Simulation summary

- Br–Pb pair (neutral atoms, isolated), ΔE = E_pair − ΣE_atom, lowest electronic state identified: scalar-relativistic Hartree-Fock (remark: not checked against measurements) two-body interaction energy at 0.35 Å separation 9836.5 eV, two-body interaction energy at 0.4 Å separation 6803.3 eV, two-body interaction energy at 0.45 Å separation 4801.3 eV, two-body interaction energy at 0.5 Å separation 3420.6 eV, two-body interaction energy at 0.6 Å separation 1850.1 eV, two-body interaction energy at 0.7 Å separation 1084.4 eV
- zinc-blende CdS (space group F-43m, No. 216), interstitial Cr atom (Cr_i): DD-RSH-CAM (remark: a lower state may be missing; less sure for a partly filled d or f shell; this method missed its lab check) (2+/1+) CTL above the VBM 1.72 eV, (2+/1+) CTL below the CBM 0.96 eV